{"compound": "ordered In0.8Ga0.2P0.2As0.8", "space_group": "Imm2", "method": "DFT-PBEsol", "volume [Å³ per atom]": 26.5}
{"compound": "C8H4N2S2", "space_group": "P2_1/c", "system": "at 4 GPa", "method": "r2SCAN+rVV10", "remark": "doubtful", "mean electron mass [electron masses]": 3.53}
{"compound": "Hf2Ni3Cu3", "space_group": "R32", "system": "fixed Ti2Ni3Cu3 cell", "method": "TPSS", "density of states within about 0.2 eV of the Fermi level [states/eV per atom]": 0.414}
{"compound": "ordered Hf0.6Ti0.4Se1.8Te0.2", "space_group": "P3m1", "system": "at 1.5 GPa", "method": "rev-vdW-DF2", "density of states within about 0.4 eV of the Fermi level [states/eV per atom]": 0.272}
{"compound": "Pt2NiZn", "space_group": "I4/mmm", "system": "ferromagnetic", "method": "OFR2", "net moment [μB per atom]": 0.30}
{"compound": "Ta11Cr", "space_group": "Cmmm", "system": "at 16 GPa", "method": "MACE-MPA-0 (machine-learned potential)", "volume [Å³ per atom]": 16.6}
{"compound": "WPt4S7Se3", "space_group": "P3m1", "method": "r2SCAN+rVV10", "volume [Å³ per atom]": 19.7}
{"compound": "TiNi3SiGe", "space_group": "P-6m2", "system": "at 6 GPa", "method": "DFT-PBEsol", "density of states within about 0.2 eV of the Fermi level [states/eV per atom]": 0.694}
{"compound": "Al4B3P7", "space_group": "Imm2", "system": "fixed Al4B3As7 cell", "method": "DFT-PBEsol", "transverse speed of sound in a polycrystal [km/s]": 5.133, "elastic Debye temperature [K]": 632.3}
{"compound": "LaCoSi2", "space_group": "Cmcm", "method": "DFT (r2SCAN)", "density [g/cm³]": 5.896, "mean distance to the nearest neighbour [Å]": 2.501, "lattice constant a [Å]": 4.233, "lattice constant b [Å]": 16.55, "lattice constant c [Å]": 4.084, "mean distance from the Si site to its first shell of neighbours [Å]": 2.351}
{"compound": "ordered Ba0.25Sr0.5Ca0.25MgCoSn2", "space_group": "I4/mmm", "method": "HSEsol", "density of states within about 0.4 eV of the Fermi level [states/eV per atom]": 0.405}
{"compound": "PbGeSO6", "space_group": "P312", "method": "MACE-MPA-0 (machine-learned potential)", "elastic constant C44 [GPa]": 40.01, "Poisson's ratio (Hill average)": 0.294, "longitudinal speed of sound in a polycrystal [km/s]": 5.594, "transverse speed of sound in a polycrystal [km/s]": 3.020, "elastic Debye temperature [K]": 434.5}
{"compound": "Tl2Ga2SeTe3", "space_group": "Fmm2", "method": "optB88-vdW", "hole mass (harmonic mean over directions) [m_e]": 0.369}
{"compound": "Hf2FePtSb2", "space_group": "I-42d", "system": "(001) plane strained biaxially by +1.2%", "method": "DFT (r2SCAN)", "remark": "doubtful", "mean electron mass [electron masses]": 2.70}
{"compound": "MgMo5Se8", "space_group": "F-43m", "method": "DFT-PBEsol", "energy of formation [eV per atom]": -0.29}
{"compound": "MgAl2Ga", "space_group": "I-4m2", "system": "on the lattice of MgIn2Ga", "method": "SCAN", "density of states within about 0.2 eV of the Fermi level [states/eV per atom]": 0.416, "mean Fermi velocity [10⁵ m/s]": 12.10}
{"compound": "Co2NiIr2Al5", "space_group": "P1", "system": "ordered variant in P1", "method": "MACE-MPA-0 (machine-learned potential)", "shear modulus (Hill average) [GPa]": 96.47, "Young's modulus (Hill average) [GPa]": 250.1, "highest zone-centre vibration of the computed cell [cm⁻¹]": 392.6, "energy relative to the Cm order [meV/atom]": -0.425, "Poisson's ratio (Hill average)": 0.296, "longitudinal speed of sound in a polycrystal [km/s]": 6.040}
{"compound": "LiSe", "space_group": "Cmce", "method": "TASK", "hole mass (harmonic mean over directions) [m_e]": 0.653}
{"compound": "Ga3BN2Sb2", "space_group": "Pm", "method": "HSE06+D3(BJ)", "density of states within about 0.2 eV of the Fermi level [states/eV per atom]": 0.191}
{"compound": "Co2Pt3", "space_group": "C2/m", "method": "DFT-PBEsol", "energy of formation [eV per atom]": -0.05}
{"compound": "Ru4RhNi", "space_group": "P3m1", "system": "at 5 GPa", "method": "r2SCAN+rVV10", "density of states within about 0.2 eV of the Fermi level [states/eV per atom]": 0.946}
{"compound": "Mn3Fe2Co", "space_group": "Cm", "method": "PBEsol+DMFT", "largest lasting moment of a d shell in the paramagnet [μB]": 1.666, "largest instantaneous moment of a d shell [μB]": 2.544}
{"compound": "RuPt2Ni2Co5", "space_group": "P4mm", "method": "PBEsol+SOC", "net moment [μB per atom]": 1.08}
{"compound": "Fe3Ir8", "space_group": "C2/m", "method": "MACE-MPA-0 (machine-learned potential)", "shear modulus (Hill average) [GPa]": 174.9, "Young's modulus (Hill average) [GPa]": 442.8, "Poisson's ratio (Hill average)": 0.266, "longitudinal speed of sound in a polycrystal [km/s]": 5.436, "transverse speed of sound in a polycrystal [km/s]": 3.071, "elastic Debye temperature [K]": 423.1}
{"compound": "ordered Mg0.25Hg0.75Te0.25Se0.75", "space_group": "Cm", "method": "DFT (r2SCAN)", "remark": "doubtful: it includes the strain energy of another functional's geometry", "energy of formation [eV per atom]": -0.49}
{"compound": "Mn3AsCl2Br", "space_group": "Pm", "system": "-1.5% biaxial (010) strain at constant perpendicular cell length", "method": "DFT-PBEsol", "mean distance to the nearest neighbour [Å]": 2.415, "shortest distance from As to its first shell of neighbours [Å]": 2.438, "longest distance from As to its first shell of neighbours [Å]": 2.461}
{"compound": "Hf5Fe4Al", "space_group": "P4/mmm", "method": "DFT (r2SCAN)", "remark": "doubtful", "spin polarisation near the Fermi level [%]": 23.72}
{"compound": "InCuTiCl6", "space_group": "P312", "system": "(0001) plane strained biaxially by +0.75%", "method": "PET-OMAD-S (machine-learned potential)", "volume [Å³ per atom]": 25.3}
{"compound": "EuHg2", "space_group": "P6/mmm", "method": "N12", "remark": "doubtful: it includes the strain energy of another functional's geometry", "energy of formation [eV per atom]": -0.42}
{"compound": "Mn2Ru3Pt2Ni3", "space_group": "P4/mmm", "method": "DFT (r2SCAN)", "remark": "doubtful", "bulk modulus [GPa]": 219}
{"compound": "Fe3ZnGe2", "space_group": "P6/mmm", "method": "DFT (LDA)", "net moment [μB per atom]": 0.77}
{"compound": "Pb2LaNbO6", "space_group": "C2/m", "method": "revTPSS", "remark": "doubtful: it includes the strain energy of another functional's geometry", "energy of formation [eV per atom]": -2.18}